Simulation summary

Crystal  Space group  Case  Theory  Remark  Result
Hg2GeTe4  #82  -  r2SCAN  -  lowest ω_opt(Γ) (< 0 if imaginary) 32.32 cm^-1
NbV3C2N2  #25  -  LAK  -  magnetization M 0.15 μB per atom
RbCsHOI  #8  -  r2SCAN  -  heat of formation -1.56 eV atom⁻¹
SnSr2SiGe  #6  -  BEEF-vdW  -  heat of formation -0.49 eV atom⁻¹
CdBeGe2P4  #82  -  HSE06  -  calculated VBM–CBM gap 1.75 eV
In4B2P3As3  #156  at 4 GPa  r2SCAN  without LO-TO splitting  highest Γ-point phonon frequency 744 cm^-1
Sr3GeO5  #215  at 15 GPa  LDA  -  volume 14.1 Å³/atom
In6PAs5  #156  -  PET-MAD-S 1.6+D3(BJ) (machine-learned potential)  without LO-TO splitting  highest Γ-point phonon frequency 313 cm^-1